Sc2PdCuAl4 (space group Amm2) was studied in PBEsol, where its bulk modulus equals 109 GPa.